When zinc silicate (Zn₂SiO₄) (space group Pnma) is calculated with r²SCAN, the ρ is 5.02 g/cm^3, the energy relative to competing phases is 63 meV per atom and the cohesive energy is 4.91 eV atom⁻¹. Experiment gives Zn2SiO4 (willemite, R-3) a density of 3.9 g/cm³.

We ran r²SCAN on yttrium oxide (Y₂O₃) (space group R-3c) (without spin polarization) and found that its ρ is 5.15 g/cm^3 and its cohesive energy is 7.17 eV atom⁻¹. Experiment gives Y2O3 (Ia-3) a density of 5.01 g/cm³ (theoretical density) and a cohesive energy of 6.92 eV per atom.

We ran r²SCAN on V₄SiC₃ (space group P6₃/mmc) and found that its ρ is 5.52 g/cm^3, its energy relative to competing phases is 66 meV per atom, its cohesive energy is 6.34 eV atom⁻¹ and its density of states at the Fermi level is 0.71 per eV per atom.

When Fe₃GaVO₈ (space group Cm) is calculated with r2SCAN+U, the ρ is 4.66 g/cm^3 and the energy relative to competing phases is 28 meV per atom.

We ran r²SCAN on KAl₂TaO₆ (space group C2/m) (without spin polarization) and found that its ρ is 4.66 g/cm^3 and its cohesive energy is 6.36 eV atom⁻¹.

When Sr4ZnO5 (space group P21) is calculated with r²SCAN, the ρ is 5.07 g/cm^3, the energy relative to competing phases is 30 meV per atom and the cohesive energy is 4.97 eV atom⁻¹.

We ran r²SCAN on Re₄OsC (space group Pmm2) and found that its ρ is 20.15 g/cm^3, its energy relative to competing phases is 23 meV per atom, its cohesive energy is 7.71 eV atom⁻¹ and its density of states at the Fermi level is 0.52 per eV per atom.

We ran r²SCAN on MgIr₂Zn₅ (space group Pmm2) and found that its ρ is 10.02 g/cm^3, its energy relative to competing phases is 176 meV per atom, its cohesive energy is 3.07 eV atom⁻¹ and its density of states at the Fermi level is 0.43 per eV per atom.